First-principles data

Crystal; Space group; Method; Remark; Result
ordered Mg₀.₂₅Cd₀.₅Zn₀.₂₅Se; Cm; r²SCAN+D3(BJ); -; "orientationally averaged effective hole mass (harmonic average) 0.386 m0; ΔH_mix relative to Cd₃ZnSe₄ (Cm) and Mg₃ZnSe₄ (Cm) 4.494 meV/atom"
KInCl3; R3; PBEsol; -; "orientationally averaged effective hole mass (harmonic average) 1.229 m0; shear modulus (VRH average) 6.05 GPa; Hill Young's modulus EH 16.39 GPa; elastic constant C11 30.50 GPa; elastic constant C12 18.92 GPa; elastic constant C13 15.55 GPa"
Zn2AsBr; I-42d; PBEsol; -; "orientationally averaged effective hole mass (harmonic average) 0.675 m0; shear modulus (VRH average) 16.61 GPa; Hill Young's modulus EH 44.12 GPa; elastic constant C11 53.39 GPa; elastic constant C12 37.14 GPa"
MgBeHg₂Te₄; I4̄2m; r²SCAN+SOC; -; orientationally averaged effective hole mass (harmonic average) 0.156 m0
Sr₂MgSe₃; Immm; PBEsol; -; "orientationally averaged effective hole mass (harmonic average) 0.394 m0; shear modulus (VRH average) 28.89 GPa; Hill Young's modulus EH 72.47 GPa; median energy of optical excitations 5.436 eV; Poisson's ratio from the Hill-averaged bulk and shear moduli 0.254"
KIn₃F₄; Pm; PBEsol+D3; -; orientationally averaged effective hole mass (harmonic average) 0.767 m0
InGaAlAs3; P3m1; PBEsol+D3(BJ); -; "orientationally averaged effective hole mass (harmonic average) 0.087 m0; shear modulus (VRH average) 35.40 GPa; Hill Young's modulus EH 91.01 GPa; elastic constant C11 123.6 GPa; elastic constant C12 46.18 GPa"
KN₃ (potassium azide); R3̄m; PBEsol; -; "orientationally averaged effective hole mass (harmonic average) 2.177 m0; shear modulus (VRH average) 4.40 GPa; Hill Young's modulus EH 12.24 GPa; Poisson's ratio from the Hill-averaged bulk and shear moduli 0.390; longitudinal wave velocity of the polycrystalline aggregate 3.806 km/s"
Li₂HgTe₂; I4/mmm; r²SCAN+D3(BJ); -; "orientationally averaged effective hole mass (harmonic average) 0.465 m0; median energy of optical excitations 4.439 eV"
Cs2KCo3Se6; C2/m; PBEsol; doubtful; orientationally averaged effective hole mass (harmonic average) 1.661 m0
Mg₂SiGeP₃Bi; P1; PBEsol; -; "orientationally averaged effective hole mass (harmonic average) 0.264 m0; shear modulus (VRH average) 24.04 GPa; Hill Young's modulus EH 63.30 GPa; highest zone-center phonon frequency of the computed cell 452.3 cm^-1; ΔH_mix relative to Mg₂Si₂P₃Bi (C2) and Mg₂Ge₂P₃Bi (C2) -0.896 meV/atom; Poisson's ratio from the Hill-averaged bulk and shear moduli 0.316"
ordered ZnS₀.₄Se₀.₄Te₀.₂; Imm2; AK13; doubtful; orientationally averaged effective hole mass (harmonic average) 0.509 m0